Calculated properties

AgNiY2 (Amm2), [001], [100] shear strain component = +2.25%; r²SCAN (remark: without LO-TO splitting); maximum zone-center phonon frequency (no LO-TO splitting): 185 cm-1
B2Ir2NSr (I4/mmm), external pressure of 5 GPa; mBEEF; mean atomic volume: 12.3 Å³ per atom